* AlGe3C3N (space group Pm, #6): LDA longitudinal speed of sound in a polycrystal 8.562 km/s, transverse speed of sound in a polycrystal 5.310 km/s, elastic Debye temperature 778.4 K